DFT results

According to PET-OMAD-S (machine-learned potential), monoclinic Na4K4SiGe3As8 (C2, No. 5) has a bulk modulus B of 23 GPa.

According to GGA-PBE, trigonal WTiN (P3m1, No. 156) has a bulk modulus B of 258 GPa.

At the PET-OMat-S (machine-learned potential) level, Hf4CN (Cmmm) shows a bulk modulus B of 179 GPa.

At the GGA-PBE level, rhombohedral ordered Ga0.5Al0.5P (R3m, No. 160) shows a bulk modulus B of 80 GPa.

According to PET-OMAD-S (machine-learned potential), rhombohedral Sn4S6TeSe (R3m, No. 160) has a bulk modulus B of 37 GPa.

At the GGA-PBEsol level, GeAs3 (Im-3m) shows a bulk modulus B of 87 GPa.

According to PET-OMat-S (machine-learned potential), tetragonal GaAlNi12Si2 (I4/mmm, No. 139) has a bulk modulus B of 203 GPa.

According to PET-MAD-S 1.6 (machine-learned potential), monoclinic ordered Sc0.6Al0.4N (C2/m, No. 12) has a bulk modulus B of 212 GPa.

At the PET-OMat-S (machine-learned potential) level, trigonal AlCuAg2 (P3m1, No. 156) shows a bulk modulus B of 98 GPa.

According to WC, cubic Ti2LaKO6 (Fm-3m, No. 225) has a bulk modulus B of 197 GPa.

According to PET-OMAD-S+D3(BJ) (machine-learned potential), Al4AsPSb2 (Pm) has a bulk modulus B of 66 GPa.

At the PET-OMat-S (machine-learned potential) level, orthorhombic ScZr2N3 (Immm, No. 71) shows a bulk modulus B of 222 GPa.

At the SevenNet-0 (machine-learned potential) level, cubic AlLiNa2F6 (Fm-3m, No. 225) shows a bulk modulus B of 54 GPa.

According to PET-OMat-S (machine-learned potential), rhombohedral ordered InP0.6As0.4 (R3m, No. 160) has a bulk modulus B of 53 GPa.

According to PET-MAD-S 1.6 (machine-learned potential), trigonal GaIn2P2Sb (P3m1, No. 156) has a bulk modulus B of 56 GPa.

At the MACE-MPA-0 (machine-learned potential) level, rhombohedral GaScO3 (R32, No. 155) shows a bulk modulus B of 177 GPa.